## sapphire (alumina), interstitial W atom (W_i), net spin 0 μB at charge +4 and 1 μB at charge +3
HSE06 results
remark: the same atoms are lower as another defect; one charge is never the lowest (negative U); the spin is unsure; it has rearranged away from the named sites; such barriers missed their lab check, and real ones can be far lower
height of the crossing point above the initial-state minimum in the configuration coordinate diagram, hole capture at q = +3: 0.88 eV
activation barrier for capture of a hole at charge +3, Marcus model: 0.82 eV

## zinc-blende gallium antimonide in F-43m, O-for-Sb substitution (O_Sb), net spin 0 μB at charge +1 and 1 μB at charge 0
HISS results
remark: one charge is never the lowest (negative U); from an extrapolated curve; such barriers missed their lab check, and real ones can be far lower
height of the crossing point above the initial-state minimum in the configuration coordinate diagram, hole capture at q = 0: 0.04 eV

## monoclinic hafnium oxide, Ti–F defect pair (Ti_Hf–F_O), on the O site with 3 Hf neighbours at a mean 2.08 Å, net spin 0 μB at charge +1 and 1 μB at charge 0, in a metastable form at charge 0
r2SCAN results
remark: the host also self-traps holes; such barriers missed their lab check, and real ones can be far lower
height of the crossing point above the initial-state minimum in the configuration coordinate diagram, hole capture at q = 0: 1.20 eV
activation barrier for capture of a hole at charge 0, Marcus model: 1.01 eV

## 4H-silicon carbide, interstitial Ru atom (Ru_i), net spin 0 μB at charge 0 and 1 μB at charge -1
HSE06 results
remark: one charge is never the lowest (negative U); such barriers missed their lab check, and real ones can be far lower
classical electron-capture energy barrier from the crossing of the configuration-coordinate curves, initial charge 0: 0.02 eV
Marcus activation energy for electron capture by the defect in charge state 0: 0.03 eV
activation barrier for capture of a hole at charge -1, Marcus model: 0.86 eV

## α-quartz silica, H–F defect pair (H_i–F_O), net spin 0 μB at charge +2 and 1 μB at charge +1, in a metastable form at charge +1
r2SCAN results
remark: one charge is never the lowest (negative U); the pair isn't bound at some charges; the carrier changes its orbital on the way; one vibration describes it poorly; from an extrapolated curve; such barriers missed their lab check, and real ones can be far lower
classical electron-capture energy barrier from the crossing of the configuration-coordinate curves, initial charge +2: 0.03 eV
Marcus activation energy for electron capture by the defect in charge state +2: 0.00 eV
height of the crossing point above the initial-state minimum in the configuration coordinate diagram, hole capture at q = +1: 0.01 eV
activation barrier for capture of a hole at charge +1, Marcus model: 0.07 eV

## rutile (titanium dioxide), Ti vacancy (V_Ti), net spin 2 μB at charge 0 and 1 μB at charge -1
r2SCAN results
remark: one charge is never the lowest (negative U); one vibration describes it poorly; depends on the cell's size; the host also self-traps holes; from an extrapolated curve; such barriers missed their lab check, and real ones can be far lower
height of the crossing point above the initial-state minimum in the configuration coordinate diagram, hole capture at q = -1: 0.10 eV
activation barrier for capture of a hole at charge -1, Marcus model: 0.08 eV

## β-Ga2O3 in C2/m, C on O's site next to a vacancy of O, on the O site with 3 Ga neighbours at a mean 1.91 Å and the O site with 4 Ga neighbours at a mean 2.01 Å, net spin 0 μB at charge +2 and 1 μB at charge +1, in a metastable form at charge +2
DD-r²SCAN results
remark: one charge is never the lowest (negative U); the host also self-traps holes; such barriers missed their lab check, and real ones can be far lower
height of the crossing point above the initial-state minimum in the configuration coordinate diagram, hole capture at q = +1: 0.55 eV
activation barrier for capture of a hole at charge +1, Marcus model: 0.49 eV

## IGZO in P2/m, N–Mg defect pair (N_O–Mg_Zn), with its cations ordered, on the O site with 2 Ga + 2 Zn neighbours at a mean 1.99 Å, net spin 1 μB at charge +2 and 0 μB at charge +1, in a metastable form at charge +1
DD-r²SCAN results
remark: one charge is never the lowest (negative U); the pair isn't bound at some charges; such barriers missed their lab check, and real ones can be far lower
classical electron-capture energy barrier from the crossing of the configuration-coordinate curves, initial charge +2: 0.07 eV
Marcus activation energy for electron capture by the defect in charge state +2: 0.07 eV
height of the crossing point above the initial-state minimum in the configuration coordinate diagram, hole capture at q = +1: 0.11 eV
activation barrier for capture of a hole at charge +1, Marcus model: 0.09 eV

## wurtzite GaN in P63mc, Ge on Ga's site next to interstitial N, net spin 1 μB at charge +1 and 0 μB at charge 0
r2SCAN results
remark: the carrier changes its orbital on the way; from an extrapolated curve; such barriers missed their lab check, and real ones can be far lower
height of the crossing point above the initial-state minimum in the configuration coordinate diagram, hole capture at q = 0: 0.09 eV

## MgO in Fm-3m, vanadium (V, which isn't a vacancy) on Mg's site, net spin 0 μB at charge +3 and 1 μB at charge +2
DD-r²SCAN results
remark: the carrier changes its orbital on the way; such barriers missed their lab check, and real ones can be far lower
height of the crossing point above the initial-state minimum in the configuration coordinate diagram, hole capture at q = +2: 0.02 eV
activation barrier for capture of a hole at charge +2, Marcus model: 0.02 eV

## hexagonal lanthanum oxide, N-for-O substitution (N_O), net spin 2 μB at charge +3 and 1 μB at charge +2
r2SCAN results
remark: one charge is never the lowest (negative U); the host also self-traps holes; such barriers missed their lab check, and real ones can be far lower
height of the crossing point above the initial-state minimum in the configuration coordinate diagram, hole capture at q = +2: 0.01 eV
activation barrier for capture of a hole at charge +2, Marcus model: 0.01 eV

## beta-silicon nitride, vacancy–Al defect pair (V_N–Al_Si), on the N site with 3 Si neighbours at a mean 1.73 Å, net spin 1 μB at charge +1 and 0 μB at charge 0
HISS results
remark: one charge is never the lowest (negative U); the carrier changes its orbital on the way; from an extrapolated curve; such barriers missed their lab check, and real ones can be far lower
classical electron-capture energy barrier from the crossing of the configuration-coordinate curves, initial charge +1: 1.79 eV
height of the crossing point above the initial-state minimum in the configuration coordinate diagram, hole capture at q = 0: 0.04 eV

## cuprite cuprous oxide, Cu vacancy (V_Cu), net spin 1 μB at charge 0 and 0 μB at charge -1, in a metastable form at charge 0
HSE06 results
remark: from an extrapolated curve; such barriers missed their lab check, and real ones can be far lower
height of the crossing point above the initial-state minimum in the configuration coordinate diagram, hole capture at q = -1: 0.27 eV

## zincite (zinc oxide), H–F defect pair (H_i–F_O), net spin 1 μB at charge +1 and 0 μB at charge 0
HISS results
remark: one charge is never the lowest (negative U); the pair isn't bound at some charges; one vibration describes it poorly; from an extrapolated curve; such barriers missed their lab check, and real ones can be far lower
height of the crossing point above the initial-state minimum in the configuration coordinate diagram, hole capture at q = 0: 0.00 eV

## diamond cubic silicon, Na–C defect pair (Na_i–C_Si), net spin 0 μB at charge +1 and 1 μB at charge 0
HISS results
remark: one charge is never the lowest (negative U); the pair isn't bound at some charges; one vibration describes it poorly; such barriers missed their lab check, and real ones can be far lower
height of the crossing point above the initial-state minimum in the configuration coordinate diagram, hole capture at q = 0: 0.05 eV

## ordered Hf0.5Zr0.5O2 in Pc, vacancy–Sc defect pair (V_O–Sc_Hf), on the O site with 2 Hf + 1 Zr neighbours at a mean 2.11 Å, net spin 1 μB at charge +2 and 0 μB at charge +1
HSE06 results
remark: the host also self-traps holes; such barriers missed their lab check, and real ones can be far lower
height of the crossing point above the initial-state minimum in the configuration coordinate diagram, hole capture at q = +1: 0.12 eV